oxygen interstitial close to the amorphous Al2O3/amorphous SiO2 interface (5.5 Å inside a-Al2O3 from interface 2, coordinated by 1 O (q = +2) or 2 Al (q = -2)) was studied in hybrid DFT (HSE06) (remark: one site in one model; the defect moves or rebonds away from this site; its depth differs with its charge), where its net spin magnetic moment in charge state -1 equals 1 μ_B, its closest-neighbor bond length of the O atom, to Al, charge state -1 equals 1.769 Å, its atomic charge of O in the intrinsic atomic orbital basis, charge state -1 equals -0.47 e and its Hirshfeld spin on the main spin-bearing atom, O, q = -1 equals 0.77 μ_B. Interstitial N in HfZrO4 (hafnium zirconate) (Pc, No. 7) (overall spin moment 1 μB when the defect charge is +2, 0 μB when it is +1, metastable arrangement when it is +1) was studied in DFT (r2SCAN) (remark: the host also self-traps holes; from an extrapolated curve; such barriers missed their lab check, and real ones can be far lower), where its classical activation energy for hole capture at charge +1, from the CC diagram equals 0.06 eV and its Marcus barrier for hole capture in charge state +1 equals 0.07 eV. The recoil ejection of F from the surface of F-modified a-InGaZnO4 (O → 2 F, 0.9 per nm²), initially bare (kick along the outward normal to the F atom, which has 1 F-In and 1 F-Ga bonds to the surface and is outermost, 1.16 nm² cell at 0 K) was studied in RPBE on r2SCAN geometries (remark: not checked against measurements; a learned potential made the glass), where its energy required to fully detach neutral F without re-optimisation of any atomic positions equals 5.29 eV. oxygen interstitial close to the amorphous ZrO2/amorphous Al2O3 interface (a-Al2O3, 0.2 Å from interface 2, neighbours 1 Al + 1 O + 2 Zr at q = 0, 2 Al + 1 Zr at q = -2) was studied in DFT (r2SCAN) (remark: one site in one model; a metastable level in HSE06; the same calculation in HSE06 missed its lab check), where its trap energy ET − EV for the 0/-1 transition, with respect to the a-ZrO2 valence band equals 1.44 eV. Within r2SCAN with semicore states, a Zn atom (bonded to 5 O at 1.95 to 2.31 Å) in a-In–Ga–Zn–O with cation ratio In:Ga:Zn = 2:1:3 (no defects, quench #6) (remark: such values missed their lab check; a learned potential made the glass) is found to have a zinc-67 quadrupolar coupling C_Q of 27.0 MHz. the [AsO(C2H4NO2)2(OH)2]⁻ anion in water (trigonal bipyramidal, singlet, ligand bound by 2 amine N; ligand, in any protonation state: glycinate) was studied in ωB97M-V/SMD//B3LYP-D4 with no outer waters, where its HOMO level equals -10.004 eV, its LUMO energy level (E_LUMO, potentially a diffuse state) equals 0.735 eV, its implicit-solvent free energy of solvation equals -337.8 kJ/mol and its dipole moment relative to the centre of mass equals 6.62 D. Zr-O bond breaking by HF2⁻(aq) in ZrO2 modeled as a Zr(OH)3-OZr(OH)3 cluster (with 2 extra explicit water molecules and 1 M etchant, route where the new group first attaches to the metal) was studied in ωB97M-V/SMD//B3LYP-D4 (remark: this method missed its lab check; the metal has fewer neighbors than in many solids, so may react far more easily than its film; the metal may hold too few waters; ωB97M-V's barriers on metals are below measured ones; forms with a further bridge, which can be much lower, were left out), where its gas-phase electronic term ΔE‡_gas of the Gibbs energy of activation at 25 °C equals 29.2 kJ/mol, its solvation contribution to the Gibbs free energy of activation (implicit solvent, 25 °C) equals 27.1 kJ/mol, its vibrational zero-point term in the activation Gibbs energy at T = 25 °C equals 2.0 kJ/mol, its thermal contribution to the activation enthalpy (excluding zero-point energy) at 25 °C equals -3.1 kJ/mol and its −TΔS contribution to ΔG‡ at 25 °C equals 6.0 kJ/mol. Zr-O bond breaking by acid hydrolysis (H3O⁺, aqueous) in the Zr(OH)F2-OZr(OH)3 cluster model of ZrO2 (3 more waters included explicitly, 1 mol dm⁻³ etchant, proceeds by hydrolysis) was studied in ωB97M-V/C-PCM//B3LYP-D4 (remark: this method missed its lab check; the metal has fewer neighbors than in many solids, so may react far more easily than its film; the metal may hold too few waters; ωB97M-V's barriers on metals are below measured ones; forms with a further bridge, which can be much lower, were left out), where its ΔG‡ at 25 °C (maximum rise in G from the reactants or any prior minimum) equals 69.7 kJ/mol and its per-bond log10 TST rate (rate in s⁻¹) for 1 M etchant at T = 25 °C equals 0.6.